First-principles data

Formula & Symmetry & Method & Remark & Energy of mixing ΔE$_{mix}$ (reference states: MgZrNi$_{2}$ and MgHfNi$_{2}$, both in space group Fm$\bar{3}$m) [meV/atom] \\
\hline
Mg$_{3}$HfZr$_{2}$Ni$_{6}$ & Immm, no. 71 & rev-vdW-DF2 & doubtful: it includes the strain energy of another functional's geometry & 0.314 \\